Simulation summary

alpha-gallium(III) oxide [R-3c], Zr incorporated on the Ga sublattice, defect charge of +1
functional: r2SCAN
separation between the zirconium atom and each of its 3 nearest oxygen atoms: 2.01 Å
force constant k of the Zr–O stretch (3 nearest O atoms): 12.3 eV/Å²
distance from Zr to each of its 4th through 6th closest O neighbors: 2.16 Å
Zr–O stretching force constant for the 4th to 6th nearest O atoms: 4.4 eV/Å²

bixbyite In2O3 [Ia-3], Zr on In's site, C2-symmetric In site, charge +1
functional: HSE06
separation between the zirconium atom and each of its 2 nearest oxygen atoms: 2.07 Å
force constant k of the Zr–O stretch (2 nearest O atoms): 6.8 eV/Å²
interatomic distance r(Zr–O) to the 3rd through 4th closest O atoms: 2.10 Å
k_stretch(Zr–O) for the 3rd–4th nearest O: 6.1 eV/Å²
distance from Zr to each of its 5th through 6th closest O neighbors: 2.19 Å
Zr–O stretching force constant for the 5th to 6th nearest O atoms: 3.2 eV/Å²